Compound  Symmetry  System  Theory  Remark  m_e* [m0]
In2SnGeO7  Cm  -  DFT-PBEsol  -  0.22
Ba2Sr2N2FBr  P2/m  -  DFT-PBEsol  doubtful  0.60
ZrTeHI  R3m  -  HISS  -  0.63
Ta3VSe10  Pm  -  rev-vdW-DF2  -  1.02
Fr2Ni3Te4  Fmmm  -  DFT-r2SCAN  -  0.74
HfS2  R-3m  sheet, 1 layer  DFT (LDA)  -  0.41
YAgSe2  P-3m1  -  DFT-PBEsol  -  0.42
Cs2AgCoI6  P-3m1  -  DFT-HSE06  -  1.20
Ca3ZnTa4N4O8  P-42m  -  DFT-PBEsol  doubtful  1.10
Rb2TeSeS4  P1  -  DFT-r2SCAN  -  0.82
SnWMoS6  Cm  -  GLLB-SC  doubtful  1.26
Sc2GaAlO6  R-3  -  DFT-HSE06  doubtful  1.77
Zr6N6TeS2  P-31m  -  r2SCAN+SOC  -  0.42
CuAsSe2  Pnma  -  r2SCAN+rVV10  -  0.31
GeSbTe  Pnna  two-dimensional (2D) nanosheet, 2-layer-thick film  r2SCAN+D3(BJ)  -  0.51
Zn2AlInN2O2  Pc  -  DFT-r2SCAN  -  0.19